With GGA-PBEsol, we obtain for the (11-20) facet of indium gallium zinc oxide InGaZnO4 in R3m (slab thickness = 6.6 Å) an IP of 6.4 eV.

With HSE, we obtain for GaVS4 in Cmcm a theoretical smallest valence-to-conduction band gap at the same k-point of 1.410 eV.

Calculations on a neutral magnesium vacancy (site 1 of 2) in ordered Mg0.75Zn0.25O in R-3m (periodic cell with 32 atoms) with GGA-PBEsol yield a theoretical widest gap in the density of states around EF of 3.192 eV and a theoretical energy of the lowest unoccupied state relative to the highest occupied state of 0.000 eV.

With GGA-PBE, we obtain for MnFeNi in I4mm (remark: not the ground state) a volume of 11 A^3/atom.

With DFT-LDA, we obtain for the (10-10) facet of wurtzite GaSb (slab thickness = 7.5 Å) (remark: doubtful: it includes the strain energy of another functional's geometry) a surface formation energy of 0.5 J/m2.

With AM05, we obtain for Bi substituting for Ge (site 1 of 4) in Sn2Si3CGe4 in Imm2 (12.5% Bi) a density of states within about 0.4 eV of the Fermi energy of 0.147 states/eV per atom.

Calculations on AsP3TlY3Zn in R3m with GGA-PBE yield a directional harmonic mean hole mass ⟨1/mh*⟩⁻¹ of 0.813 mₑ and a mixing enthalpy with respect to P-43m Y3TlZnP4 and P-43m Y3TlZnAs4 of -0.501 meV per atom.

Calculations on the (110) surface of Fe2CoCu in Pmmm (8.0 Å film) with EAM (force field) yield a surface formation energy of 1.5 J/m2.